DFT results

When MnCu4Hg5 (P4/mmm) is calculated with MACE-MPA-0 (machine-learned potential), the atomic volume is 17.1 Å3/atom.